Calculated properties

At the r²SCAN+rVV10 level, Ba5Bi2O2 (P4/mmm) shows an electrons per atom (filled shells, O 2p) of 5.3 and a band centre from the valence band top (filled shells, O 2p) of -2.59 eV. According to r2SCAN meta-GGA, Cu2Ge2Zr (I4/mmm) has an electrons per atom (filled shells, Ge 4p) of 3.2 and a band centre from the Fermi level (filled shells, Ge 4p) of -4.43 eV. At the r²SCAN+rVV10 level, C9H14F6N3P (P-1) shows an electrons per atom (filled shells, N 2p) of 3.2, a band centre from the valence band top (filled shells, N 2p) of -4.31 eV, an electrons per atom (filled shells, F 2p) of 5.6 and a band centre from the valence band top (filled shells, F 2p) of -4.48 eV. According to r2SCAN meta-GGA, La2N4U (Pbam) has an electrons per atom (filled shells, U 5f) of 2.6, a band centre from the valence band top (filled shells, U 5f) of -1.26 eV, an electrons per atom (filled shells, N 2p) of 3.8 and a band centre from the valence band top (filled shells, N 2p) of -1.80 eV. According to r²SCAN+rVV10, (C8H14N2)Br2 (P-1) has an electrons per atom (filled shells, Br 4p) of 5.7 and a band centre from the valence band top (filled shells, Br 4p) of -0.57 eV. According to r2SCAN meta-GGA, AsNaO6U (P-1) has an electrons per atom (filled shells, As 4p) of 1.1, a band centre from the valence band top (filled shells, As 4p) of -4.67 eV, an electrons per atom (filled shells, O 2p) of 4.7 and a band centre from the valence band top (filled shells, O 2p) of -2.27 eV. At the r2SCAN meta-GGA level, PdAu (C2/m) shows an electrons per atom (filled shells, Pd 4d) of 9.4, a band centre from the Fermi level (filled shells, Pd 4d) of -2.00 eV, an electrons per atom (filled shells, Au 5d) of 9.7 and a band centre from the Fermi level (filled shells, Au 5d) of -3.91 eV. At the r²SCAN+rVV10 level, Pt2RhTe6 (P-31m) shows an electrons per atom (filled shells, Te 5p) of 4.1 and a band centre from the Fermi level (filled shells, Te 5p) of -3.60 eV. According to r2SCAN meta-GGA, BaO6SbTe (P312) has an electrons per atom (filled shells, Te 5s) of 1.3, a band centre from the Fermi level (filled shells, Te 5s) of -10.30 eV, an electrons per atom (filled shells, Te 5p) of 1.5, a band centre from the Fermi level (filled shells, Te 5p) of -7.32 eV, an electrons per atom (filled shells, O 2p) of 4.9 and a band centre from the Fermi level (filled shells, O 2p) of -4.69 eV. According to r2SCAN meta-GGA, GeNi2 (P63/mmc) has an electrons per atom (filled shells, Ni 3d) of 8.9, a band centre from the Fermi level (filled shells, Ni 3d) of -2.15 eV, an electrons per atom (filled shells, Ge 4s) of 1.5, a band centre from the Fermi level (filled shells, Ge 4s) of -10.08 eV, an electrons per atom (filled shells, Ge 4p) of 3.1 and a band centre from the Fermi level (filled shells, Ge 4p) of -4.81 eV. According to r2SCAN meta-GGA, AuCoPSr (P4/nmm) has an electrons per atom (filled shells, Co 3d) of 8.0, a band centre from the Fermi level (filled shells, Co 3d) of -2.19 eV, an electrons per atom (filled shells, Au 5d) of 9.8, a band centre from the Fermi level (filled shells, Au 5d) of -4.51 eV, an electrons per atom (filled shells, P 3p) of 4.1 and a band centre from the Fermi level (filled shells, P 3p) of -4.22 eV. According to r2SCAN meta-GGA, AlAuPd4 (C2/m) has an electrons per atom (filled shells, Pd 4d) of 9.4, a band centre from the Fermi level (filled shells, Pd 4d) of -2.63 eV, an electrons per atom (filled shells, Au 5d) of 9.7, a band centre from the Fermi level (filled shells, Au 5d) of -4.44 eV, an electrons per atom (filled shells, Al 3p) of 2.0 and a band centre from the Fermi level (filled shells, Al 3p) of -4.02 eV. At the r2SCAN meta-GGA level, BaMgSn2 (Pnma) shows an electrons per atom (filled shells, Ba 5p) of 6.0, a band centre from the Fermi level (filled shells, Ba 5p) of -14.27 eV, an electrons per atom (filled shells, Sn 5s) of 1.6, a band centre from the Fermi level (filled shells, Sn 5s) of -7.62 eV, an electrons per atom (filled shells, Sn 5p) of 3.5 and a band centre from the Fermi level (filled shells, Sn 5p) of -2.47 eV. At the r²SCAN+rVV10 level, Ba2BiS3 (Immm) shows an electrons per atom (filled shells, Ba 5p) of 6.0, a band centre from the Fermi level (filled shells, Ba 5p) of -13.10 eV, an electrons per atom (filled shells, Bi 6s) of 1.9, a band centre from the Fermi level (filled shells, Bi 6s) of -10.45 eV, an electrons per atom (filled shells, Bi 6p) of 2.6 and an electrons per atom (filled shells, S 3p) of 5.2. At the r2SCAN meta-GGA level, Co3FeTi4 (P4/mmm) shows an electrons per atom (filled shells, Ti 3d) of 2.9, a band centre from the Fermi level (filled shells, Ti 3d) of -2.32 eV, an electrons per atom (filled shells, Fe 3d) of 6.9, a band centre from the Fermi level (filled shells, Fe 3d) of -1.99 eV, an electrons per atom (filled shells, Co 3d) of 7.8 and a band centre from the Fermi level (filled shells, Co 3d) of -2.63 eV. According to r2SCAN meta-GGA, ordered ScHf0.25Zr0.75N2 (R-3m) has an electrons per atom (filled shells, Sc 3d) of 1.5, a band centre from the Fermi level (filled shells, Sc 3d) of -4.03 eV, an electrons per atom (filled shells, Hf 5d) of 2.2, a band centre from the Fermi level (filled shells, Hf 5d) of -4.72 eV, an electrons per atom (filled shells, Zr 4d) of 2.3 and a band centre from the Fermi level (filled shells, Zr 4d) of -4.44 eV.